| Compound | Symmetry | System | Method | Remark | Result |
|---|---|---|---|---|---|
| CH₃OH(a) → CH₂OH(a) + H(a) on the Ir(100) facet | - | - | harmonic transition-state theory on RPBE//rev-vdW-DF2 | - | log10(k_f/s⁻¹) at 200 °C 5.6; log10(k_f/s⁻¹) at 300 °C 6.7; log10(k_f/s⁻¹) at 400 °C 7.5; log10 of the reverse rate coefficient in s⁻¹ per surface site at 300 °C, for unit coverages of the reacting species 4.3; log10 of the reaction probability per incident gas molecule at 300 °C -8.8 |
| TaP | I41md | free-standing 1.14 nm thick (001) film, 8 atomic layers, unlike faces with the top one Ta-terminated, with 9 F atoms/nm² adsorbed in an ordered layer on the top face, 300 K, current along the more conductive in-plane <100> axis | PBEsol + non-self-consistent spin-orbit coupling on rescaled r²SCAN geometries | not checked against measurements | ballistic-limit G/W (chemical potential shift Δμ = -0.2 eV) 8.72 G₀/nm; ballistic-limit G/W (chemical potential shift Δμ = -0.1 eV) 8.24 G₀/nm; ballistic-limit G/W (chemical potential shift Δμ = +0.1 eV) 5.93 G₀/nm; ballistic-limit G/W (chemical potential shift Δμ = +0.2 eV) 4.22 G₀/nm |
| gas-phase oxidative addition IrCp(CO) + Cl2 → IrCpCl2(CO) | - | - | ωB97X-D3(BJ) | - | Ir Hirshfeld charge (product) 0.22 e |
| O_i in a-Ga-Zn-O (Ga:Zn = 1:5) | - | - | HSE06 (relaxed in HSE06) | a learned potential made the glass; not checked against measurements; it may sooner change its charge at most sites; a lower hop is often missed | standard deviation over sites of the lowest single-hop barrier (charge 0, the O-O bond passes to another pair of O) 0.31 eV |
| amorphous In-Ga-Zn oxide (In:Ga:Zn = 1:2:1) | - | O atom (bonded to 2 Ga and 1 Zn; 3.21 Å from the defect) at an O vacancy holding two H (charge +2; as one H on metal and a hydroxyl; the missing O was bonded to 2 Ga and 1 Zn; nearest metals Ga at 1.6 Å, Zn at 2.7 Å, Ga at 2.8 Å, Ga at 2.8 Å and Ga at 3.1 Å) | HSE06 on r²SCAN geometries | such values missed their lab check; a learned potential made the glass | ¹⁷O QCC (C_Q) 5.87 MHz |
| corundum (aluminium oxide) | - | osmium-on-aluminum substitution (Os(Al)), charge 0, spin 1/2, about C3 symmetry, nucleus: O with 4 Al at 1.84 to 1.99 Å, 4.39 Å from the atom with the most spin, mean of 3 alike | r²SCAN on HSE06 geometries | - | electric quadrupole interaction constant eQV_zz/h of O-17 2.12 MHz; ∫(ρ↑ − ρ↓) dV over the atom's Voronoi cell 0.002 electrons |
| amorphous Sc2O3 | - | one Ar atom, at one cell's lowest site, centred 0.81 Å from the nearest atom of the undisturbed glass, closest contact Ar to O 2.64 Å | r²SCAN+rVV10 | not checked against measurements; a learned potential made the glass; bonds of the glass change | solution energy (relative to the free gas, negative if bound) 2.10 eV; zero-point energy (ZPE) contribution to the energy of solution 0.04 eV |
| α-cristobalite SiO2(101) with 4.9 single silanols per nm² | - | C atom (in C9H17N2O3Zr; bonded to H, 2 C and Zr; C-C 1.38 to 1.42 Å, C-Zr 2.53 Å) of the adsorbed product of the step O-Zr(C5H5)(NMe2)2* + O3 → O-Zr(NMe2)2(C5H5O3)* (earlier: ZrCp(NMe2)3 binds at O-H and loses NMe2 as HNMe2), coverage 0.61 per nm² | r²SCAN on r²SCAN+rVV10 geometries | the product may have lower forms | ground-state QTAIM charge of C -0.21 e |
| bare (100)-oriented germanium surface with asymmetric dimers in a primitive (2×2) pattern | - | Hf atom (bonded to 3 N and 5 C, and to Ge of the surface) of intact adsorbed HfCp(NMe2)3, surface coverage 0.78 nm⁻² | r²SCAN ΔSCF on r²SCAN+rVV10 geometries | its lab check passed, but had no case like this; partly dissociated, with a bond stretched by over 18%; its calibration, in a metal, may not carry over; less sure, as electrons probably drifted into a level that the hole pulls down; less sure for a transition metal in a compound | Hf 4f7/2 core-level binding energy (CLBE, from the surface's pre-adsorption vacuum level, aligned to one measured peak) 21.27 eV |
| amorphous In-Ga-Zn oxide (In:Ga:Zn = 4:1:1) | - | In atom (bonded to 6 O at 2.08 to 2.39 Å), defect-free, quenched sample 5 | LAK on r²SCAN geometries | such values missed their lab check, which had only other elements; a learned potential made the glass | ¹¹⁵In nuclear quadrupole coupling constant (C_Q) 183 MHz |
| BN | F-43m | Y migration by the vacancy mechanism, path: the lowest for long-range travel, on B's site, paired with a vacancy of B, charge -3 | PBEsol | not checked against measurements | lowest principal value of the migration dipole tensor, P_saddle − ⟨P_ground⟩ with the ground state averaged over its orientations (positive when it dilates the lattice) -23.7 eV; middle principal value of the elastic dipole difference between the transition state and the orientational average of the ground state, positive for expansion 4.8 eV; largest eigenvalue of ΔP_ij = P_ij(saddle) − ⟨P_ij(ground state)⟩ averaged over orientations (positive for lattice expansion) 25.3 eV |
| Al at the coincidence interface of Rh(111) with TiN(001) | - | one solute atom per 1.00 nm², matched at 16:11 surface cells, rotated by 4.3°, TiN strained by 2.4% and -0.8% | r2SCAN | this method missed its lab check; an idealized interface, with no sites tried inside the TiN; the host has moments that may be an artifact | Rice-Wang embrittlement energy per solute atom, signed negative for embrittlers and positive for cohesion enhancers, solute ending up on the Rh fracture surface -0.13 eV; change in the Griffith work of interfacial separation due to the solute (solute on the Rh fracture surface) -0.02 J m-2 |